Calculated properties

Compound	Space group	System	Functional	Remark	Total-energy difference E − E(ordered Pm) [meV atom⁻¹]
monoclinic ordered GeSe₀.₇₅S₀.₂₅	Pc, monoclinic	-	DFT (r2SCAN)	doubtful: it includes the strain energy of another functional's geometry	-0.514
triclinic Al1 B2 N4 Sc1	P1, triclinic	P1 site ordering, fraction of unlike pairs = 56%	DFT (r2SCAN)	doubtful: it includes the strain energy of another functional's geometry	-301.6
Pb8S3Se5	Pmmm	-	MACE-MPA-0 (machine-learned potential)	-	1.891
GaAl2BN4	Pmm2	-	DFT (PBE)	-	-1.816